ωB97M-V/C-PCM//B3LYP-D4 predicts that the aqueous cleavage of the Si-N bond of Si(NH2)2F-NH2 (a cluster model of silicon nitride) by HF with H3O⁺ (3 further explicit waters, etchant at 1 mol/L, its parts already together, an alternative to the lowest path found, associative path) (remark: this method missed its lab check; ωB97M-V's Si-N barriers are far below those from measured etch rates) has a ΔG‡ at 25 °C (maximum rise in G from the reactants or any prior minimum) of 53.1 kJ/mol.
LC-ωPBE-D3(BJ)/SMD//B3LYP-D4 gives the aqueous cleavage of the Si-Cl bond of SiH(SiH3)2-Cl (a cluster model of silicon after a halogen's etch) by HF (3 further explicit waters, etchant at 1 mol/L, associative path) (remark: this method missed its lab check) a ΔG‡ at 25 °C (maximum rise in G from the reactants or any prior minimum) of 34.4 kJ/mol and a decadic logarithm of the Eyring–Polanyi rate per bond in s⁻¹ at 25 °C with etchant at 1 mol dm⁻³ of 6.8.
ωB97M-V/C-PCM//B3LYP-D4 predicts that HF-assisted hydrolysis of the Si–O bond in the SiO2 cluster model Si(OH)2F-OSi(OH)3 in aqueous solution (3 extra explicit H2O, [etchant] = 1 M, associative pathway) (remark: this method missed its lab check) has a ΔG‡ at 25 °C (maximum rise in G from the reactants or any prior minimum) of 90.9 kJ/mol and a decadic logarithm of the Eyring–Polanyi rate per bond in s⁻¹ at 25 °C with etchant at 1 mol dm⁻³ of -3.1.
ωB97M-V/SMD//B3LYP-D4 gives the aqueous cleavage of the Si-N bond of Si(NH2)(OH)2-N(SiH3)2 (a cluster model of silicon nitride) by HF with H3O⁺ (3 further explicit waters, etchant at 1 mol/L, its parts already together, associative path) (remark: this method missed its lab check; probably overstates the barrier, as another protonated group would leave first; ωB97M-V's Si-N barriers are far below those from measured etch rates) a ΔG‡ at 25 °C (maximum rise in G from the reactants or any prior minimum) of 25.7 kJ/mol and a log10 of the pseudo-first-order Eyring rate constant per bond in s⁻¹ at 25 °C and 1 mol/L preassociated etchant of 8.3.
DLPNO-CCSD(T)/CBS//B3LYP-D4 plus ωB97M-V/SMD solvation gives the cleavage of the Si–O bond by HCl in water for the Si(OSiH3)F2-OSiH3 cluster model of SiO2 (3 further explicit waters, etchant at 1 mol/L, its parts already together, a second alternative to the lowest path found, associative path) (remark: this method missed its lab check) a ΔG‡ at 25 °C (maximum rise in G from the reactants or any prior minimum) of 101.5 kJ/mol.
r²SCAN-D4/SMD//B3LYP-D4 gives the aqueous cleavage of the Si-N bond of Si(OH)3-NHBH2 (a cluster model of SiBN) by acid hydrolysis with H3O⁺ (3 further explicit waters, etchant at 1 mol/L, associative path) (remark: this method missed its lab check; probably too high, as the hydronium must stay beside the bond; ωB97M-V's Si-N barriers are far below those from measured etch rates) a ΔG‡ at 25 °C (maximum rise in G from the reactants or any prior minimum) of 92.6 kJ/mol and a decadic logarithm of the Eyring–Polanyi rate per bond in s⁻¹ at 25 °C with etchant at 1 mol dm⁻³ of -3.4.
r²SCAN-D4/SMD//B3LYP-D4 predicts that water-induced Ge–N bond breaking at an oxidized germanium nitride surface under aqueous conditions (cluster model: Ge(OH)3-NHGe(OH)3) (microsolvated by 3 additional waters, in pure water, associative channel) (remark: this method missed its lab check) has a ΔG‡ at 25 °C (maximum rise in G from the reactants or any prior minimum) of 46.0 kJ/mol and a log10 of the pseudo-first-order Eyring rate constant per bond in s⁻¹ at 25 °C in pure water of 4.7.
LC-ωPBE-D3(BJ)/SMD//B3LYP-D4 predicts that ethylenediamine-promoted aqueous Si-O bond breaking by H2O in the Si(CH3)(OH)2-OSiH3 cluster model of low-k carbon-doped oxide (3 extra explicit H2O, [etchant] = 1 M, associative pathway) (remark: this method missed its lab check) has a ΔG‡ at 25 °C (maximum rise in G from the reactants or any prior minimum) of 62.2 kJ/mol and a decadic logarithm of the Eyring–Polanyi rate per bond in s⁻¹ at 25 °C with etchant at 1 mol dm⁻³ of 1.9.
r²SCAN-D4/SMD//B3LYP-D4 gives the Si-O bond-breaking step in wet etching of SiO2 (modeled by the Si(OH)3-OSiH3 cluster) by liquid water (microsolvated by 3 additional waters, in pure water, associative channel) (remark: this method missed its lab check) a ΔG‡ at 25 °C (maximum rise in G from the reactants or any prior minimum) of 72.7 kJ/mol and a log10 of the pseudo-first-order Eyring rate constant per bond in s⁻¹ at 25 °C in pure water of 0.0.
LC-ωPBE-D3(BJ)/SMD//B3LYP-D4 gives the aqueous cleavage of the Zr-O bond of Zr(OH)2F-OZr(OH)3 (a cluster model of ZrO2) by acid hydrolysis with H3O⁺ (3 further explicit waters, etchant at 1 mol/L, hydrolysis) (remark: this method missed its lab check; the metal has fewer neighbors than in many solids, so may react far more easily than its film; the metal may hold too few waters; ωB97M-V's barriers on metals are below measured ones; forms with a further bridge, which can be much lower, were left out) a ΔG‡ at 25 °C (maximum rise in G from the reactants or any prior minimum) of 58.7 kJ/mol and a decadic logarithm of the Eyring–Polanyi rate per bond in s⁻¹ at 25 °C with etchant at 1 mol dm⁻³ of 2.5.
LC-ωPBE-D3(BJ)/SMD//B3LYP-D4 gives the cleavage of the Si–O bond by HCl in water for the Si(OSiH3)2(OH)-OSiH3 cluster model of SiO2 (direct reaction with 1 M pre-associated etchant without forming an adduct, 3 extra explicit solvent waters) (remark: this method missed its lab check) a ΔG‡ at 25 °C (maximum rise in G from the reactants or any prior minimum) of 89.5 kJ/mol and a log10 of the pseudo-first-order Eyring rate constant per bond in s⁻¹ at 25 °C and 1 mol/L preassociated etchant of -2.9.
ωB97M-V/C-PCM//B3LYP-D4 predicts that the aqueous Si(OH)F2-H + HF2⁻ reaction (Si-H bond broken) (3 additional explicit waters, etchant concentration 1 mol/L, associative mechanism, alternative to the lowest-energy path located) (remark: this method missed its lab check) has a ΔG‡ at 25 °C (maximum rise in G from the reactants or any prior minimum) of 62.1 kJ/mol.
ωB97M-V/SMD//B3LYP-D4 gives the aqueous cleavage of the Al-N bond of Al(OH)2(H2O)-NHAl(OH)2(H2O) (a cluster model of AlN) by acid hydrolysis with H3O⁺ (3 further explicit waters, etchant at 1 mol/L, hydrolysis) (remark: this method missed its lab check; the metal has fewer neighbors than in many solids, so may react far more easily than its film; the metal may hold too few waters; ωB97M-V's barriers on metals are below measured ones; forms with a further bridge, which can be much lower, were left out) a ΔG‡ at 25 °C (maximum rise in G from the reactants or any prior minimum) of 62.0 kJ/mol and a decadic logarithm of the Eyring–Polanyi rate per bond in s⁻¹ at 25 °C with etchant at 1 mol dm⁻³ of 1.9.
ωB97M-V/C-PCM//B3LYP-D4 predicts that Si–N bond scission by aqueous HF/CH3COOH in the SiN_x model cluster Si(NH2)3-N(SiH3)2 (extra explicit H2O: 3, etchant: 1 mol/L, preassociated, mechanism: associative, path: alternative to lowest found) (remark: this method missed its lab check; ωB97M-V's Si-N barriers are far below those from measured etch rates) has a ΔG‡ at 25 °C (maximum rise in G from the reactants or any prior minimum) of 99.4 kJ/mol.
LC-ωPBE-D3(BJ)/SMD//B3LYP-D4 predicts that the wet-etch step in which aqueous HF2⁻ breaks the Si-O bond of the SiO2 cluster model SiF3-OSi(OH)3 (3 additional explicit waters, etchant concentration 1 mol/L, associative mechanism, alternative to the lowest-energy path located) (remark: this method missed its lab check) has a ΔG‡ at 25 °C (maximum rise in G from the reactants or any prior minimum) of 29.2 kJ/mol.
ωB97M-V/C-PCM//B3LYP-D4 gives the reaction of aqueous HF with Si(SiH3)F2-H (a cluster model of silicon) that breaks the Si-H bond (3 extra explicit H2O, [etchant] = 1 M, associative pathway) (remark: this method missed its lab check) a ΔG‡ at 25 °C (maximum rise in G from the reactants or any prior minimum) of 57.8 kJ/mol and a decadic logarithm of the Eyring–Polanyi rate per bond in s⁻¹ at 25 °C with etchant at 1 mol dm⁻³ of 2.7.